Simulation summary

Compound & Symmetry & Case & Method & Remark & Magnetic moment per atom [μB/atom] \\
\hline
MgIr2Sn2 & - & (10-10) film, about 12 Å thick (on the ordered crystal's own axes), with Co for the outermost Ir & DFT-HSE06 & - & 0.25 \\
Mn$_3$Pt$_2$Ni$_5$(110) & Pmmm, orthorhombic & 6.3 Å thick & DFT-PBEsol & - & 1.41 \\
MnMoP$_2$ & P6$_3$/mmc, hexagonal & - & HSE12 & - & 0.69 \\
FeNi4 & - & (100) film, about 7 Å thick ({211} on the underlying cubic axes), with Pt for the outermost Ni & DFT (LDA) & - & 0.97 \\
CsFe$_2$Se$_3$(110) & Cmcm, orthorhombic & 22.1 Å thick & DFT-PBEsol & - & 0.17 \\
Mn2ZrWO8 & Cmmm & - & DFT-r2SCAN & not the ground state & 0.67 \\
VSn$_2$ & - & (0001) film, about 7 Å thick, with germanium in place of the outermost tin & DFT-HSE06 & doubtful: the run may have ended in a false, metastable or unconverged electronic or spin state & 0.96 \\
MoMn2Al & - & (110) film, about 8 Å thick, with In for the outermost Al & DFT-r2SCAN & doubtful & 1.10 \\